DFT results

r2SCAN predicts that orthorhombic Bi3 La3 Sb1 Y1 (Amm2) has a volume of 35.1 Å³/atom.